DFT results

When the Cl-O pair (Cl on Mo's site and interstitial O) in Mo (space group Im-3m) (108-site supercell, 4.08 Å apart, sharing 1 host neighbour, O beside 5 Mo) is calculated with r2SCAN meta-GGA, the relaxation volume change ΔV_rel on pairing is -1.3 Å3, the max. displacement of a matrix atom is 0.47 Å, the net Bader charge of chlorine is -0.82 e, the shortest chlorine-molybdenum distance is 2.36 Å, the off-center displacement of Cl is 0.43 Å and the net Bader charge of oxygen is -1.26 e.